Calculated properties

We ran MS1 on MgMnCr4Se8 [F-43m] and found that its highest spin magnetic moment among all atomic sites is 4.371 μ_B.